Computed values

HISS run on β-silicon nitride (P6₃/m), P(N), N sublattice position coordinated by 3 Si atoms, mean separation 1.74 Å, total spin magnetization 0 μB (charge state 0), 1 μB (charge state -1) (remark: one charge is never the lowest (negative U); such values missed their lab check) finished: emission linewidth at 0 K for hole capture by the -1 charge state = 0.83 eV
DD-r2SCAN run on monoclinic hafnium oxide, Hfᵢ, overall spin moment 1 μB when the defect charge is +1, 0 μB when it is 0, metastable arrangement when it is 0 (remark: the host also self-traps holes; such values missed their lab check) finished: emission linewidth at 0 K for hole capture by the 0 charge state = 0.46 eV
DFT-HSE06 run on β-gallium oxide, Va(O)–Hᵢ pair, O site with Ga coordination number 3 and average bond distance 1.91 Å, supercell moment 1 μB for charge +2, 0 μB for charge +1, metastable atomic arrangement for charge +1 (remark: one charge is never the lowest (negative U); the pair isn't bound at some charges; the host also self-traps holes; such values missed their lab check) finished: emission linewidth at 0 K for hole capture by the +1 charge state = 0.51 eV
HISS run on wurtzite GaN (P63mc), Sn on Ga's site next to a vacancy of N, net spin 1 μB at charge +1 and 0 μB at charge 0 (remark: such values missed their lab check) finished: emission linewidth at 0 K for hole capture by the 0 charge state = 0.37 eV
DD-r2SCAN run on 4H-silicon carbide, Cl(C), at the h site of C, total magnetic moment 0 μ_B for q = +3 and 1 μ_B for q = +2, metastable configuration for q = +3 (remark: such values missed their lab check) finished: emission linewidth at 0 K for electron capture by the +3 charge state = 0.26 eV, emission linewidth at 0 K for hole capture by the +2 charge state = 0.47 eV
HISS run on diamond cubic Si (Fd-3m), Mn on Si's site, net spin 3 μB at charge 0 and 4 μB at charge -1 (remark: may be a broken-symmetry spin state; such values missed their lab check) finished: emission linewidth at 0 K for hole capture by the -1 charge state = 0.08 eV